{"formula": "CoPTe", "sg": "Pmn21, orthorhombic", "case": "(100) slab, slab thickness = 5.4 Å", "xc": "DFT (PBEsol)", "work function [eV]": 4.82}
{"formula": "Mg8Au3Bi2", "sg": "Cmmm", "case": "(010) surface, 21.9 Å film", "xc": "DFT (PBEsol)", "work function [eV]": 4.33}
{"formula": "CuAu2", "sg": "I4/mmm, tetragonal", "case": "(001) slab, slab thickness = 11.0 Å", "xc": "DFT (r2SCAN)", "remark": "doubtful", "work function [eV]": 4.97}
{"formula": "CaRh2B2", "sg": "Fddd", "case": "(010) surface, 6.9 Å film", "xc": "DFT (r2SCAN)", "work function [eV]": 4.14}
{"formula": "AlCo2Mo", "sg": "Fm-3m, cubic", "case": "(110) slab, slab thickness = 8.2 Å", "xc": "DFT (PBEsol)", "work function [eV]": 4.77}
{"formula": "Zn5Rh2La", "sg": "Immm, orthorhombic", "case": "(010) slab, slab thickness = 11.2 Å", "xc": "HSEsol", "work function [eV]": 3.94}
{"formula": "Zr2TiPdTe8", "case": "neutral Te vacancy (site 6 of 8) in a sheet, 36-atom cell", "xc": "DFT (PBEsol)", "work function [eV]": 4.62}
{"formula": "IrSbP", "sg": "P21/c, monoclinic", "case": "(001) slab, slab thickness = 11.5 Å", "xc": "TASK", "work function [eV]": 4.57}
{"formula": "Bi2PtSe", "sg": "R-3m, rhombohedral", "case": "(11-20) slab, slab thickness = 4.0 Å", "xc": "hybrid DFT (HSE06)", "work function [eV]": 4.35}
{"formula": "Al5CoRh4", "sg": "P4/mmm, tetragonal", "case": "(101) slab, slab thickness = 11.6 Å", "xc": "BLYP", "work function [eV]": 3.63}
{"formula": "NiPd3Fe2", "sg": "C2/m, monoclinic", "case": "(100) slab, slab thickness = 7.9 Å", "xc": "BEEF-vdW", "work function [eV]": 4.48}
{"formula": "ZnIrCa4", "sg": "C2/c, monoclinic", "case": "(001) slab, slab thickness = 11.0 Å", "xc": "DFT (r2SCAN)", "work function [eV]": 2.88}
{"formula": "Al3Ga2Zr", "sg": "C2/c, monoclinic", "case": "(001) slab, slab thickness = 7.8 Å", "xc": "DFT (r2SCAN)", "work function [eV]": 4.18}
{"formula": "BSi2P", "sg": "I-42d", "case": "(110) surface, 12.3 Å film", "xc": "DFT (LDA)", "work function [eV]": 4.98}
{"formula": "ZrPdAs2", "case": "thin (100)-oriented layer, ~8 Å thick, indexed on the ordered crystal's axes", "xc": "hybrid DFT (HSE06)", "work function [eV]": 4.60}
{"formula": "BiSc3Te2", "sg": "I4/mmm, tetragonal", "case": "(110) slab, slab thickness = 5.8 Å", "xc": "r2SCAN+D3(BJ)-ATM", "work function [eV]": 3.75}